Calculated properties

Compound, Space group, System, Theory, Remark, Result
RbK3ZnP2 (rubidium potassium zinc phosphide), R3m, -, GGA-PBEsol, -, longitudinal wave velocity of the polycrystalline aggregate 3.548 km s⁻¹; S-wave velocity of the polycrystalline material 1.885 km s⁻¹; Debye temperature derived from elastic moduli 192.9 K
MoCoNi2Si5 (molybdenum cobalt nickel silicide), I-4m2, "(100) face, 5.6 Å thick", r²SCAN, -, nearest-neighbor distance averaged over all atoms 2.280 Å; film thickness (nucleus to nucleus) 4.065 Å; minimum distance between any two atoms 2.211 Å
Li2Cu2TeO6, C2/m, "neutral copper antisite on the lithium site, supercell of 33 atoms", RS-DDH, doubtful, theoretical largest energy gap near the Fermi level 1.137 eV
Ti7Co3, P63mc, "neutral Ti vacancy (site 2 of 3), 40-atom cell, Ti-rich", GGA-PBEsol, -, formation energy 2.2 eV